First-principles data

Formula	Symmetry	Theory	Remark	E_f [eV atom⁻¹]
tetragonal AgGa4Ru2	I4/mmm	AM05	-	-0.14
monoclinic C3In2	C2/m	DFT-LDA	doubtful: it includes the strain energy of another functional's geometry	0.92
tetragonal Ir2VZn	P4/mmm	r²SCAN	-	-0.46
rhombohedral Nb3Ta2Ti	R-3m	r²SCAN	-	0.12
monoclinic Cd4N6NbTa	C2	HSE	-	-0.22
SrS4	C2/c	GGA-PBEsol	-	-0.71
In3Se2S2	C2/m	DFT-LDA	doubtful: it includes the strain energy of another functional's geometry	-0.56
CuC2As3	Cmcm	rVV10	-	0.98
monoclinic LiNaSe4SiZn	Pc	PBEsol+D3(BJ)	-	-0.74
cubic Au2CdSn	Fm-3m	GGA-PBEsol	-	-0.08
orthorhombic As4BGaIn2	Pmm2	GGA-PBEsol	-	-0.02
rhombohedral S5SeZr3	R3	r2SCAN+D3(BJ)	-	-1.83
monoclinic N2O3Y4	C2/m	GGA-PBEsol	-	-2.64
monoclinic Al3InO6	Cm	GGA-PBEsol	-	-2.65
monoclinic Cs4F5Rb	C2/m	r2SCAN+rVV10	-	-2.92
Zr2GeC	R3m	r²SCAN	-	-0.90